Calculated properties

We ran PBEsol ΔSCF on r2SCAN+rVV10 geometries on a surface Hf atom (bonded to 5 O and N, and to O of the adsorbate; 1.2 Å below the adsorbate-free surface's top heavy atom) beside intact adsorbed MeOH on aminated monoclinic HfO2(001) slab with 3.8 NH2 and 3.8 OH per nm², both in bridge sites (coverage 0.95 per nm²) (remark: its lab check passed, but had no case like this; the surface is metastable, as it has a lower form; less sure for a transition metal in a compound) and found that its Hf 4f7/2 CLS relative to the substrate component is -0.13 eV.